Simulation summary

* hexagonal strontium indium arsenide (SrInAs) (P-6m2): r2SCAN density of states within about 0.2 eV of the Fermi level 0.388 states/eV per atom, mean Fermi velocity 5.949 10⁵ m/s
* tetragonal Ir2AgZn5 intermetallic (I4/mmm), uniaxially strained by +1% along [100]: LDA density of states within about 0.2 eV of the Fermi level 0.416 states/eV per atom
* tetragonal MnZn intermetallic (P4/mmm): r2SCAN density of states within about 0.2 eV of the Fermi level 0.448 states/eV per atom, mean Fermi velocity 7.061 10⁵ m/s, spin polarisation near the Fermi level -30.18 %, largest spin moment on one atom 3.830 μB [measured: Mn0.50Zn0.50 (alloy, β1, CsCl type, Pm-3m): ordered moment 3.4 μB (for Mn, canted, total Mn moment, neutron diffraction)]
* tetragonal TiAg3 intermetallic (I4/mmm): TM density of states within about 0.2 eV of the Fermi level 0.669 states/eV per atom, mean Fermi velocity 3.178 10⁵ m/s, spin polarisation near the Fermi level 20.05 %, largest spin moment on one atom 0.512 μB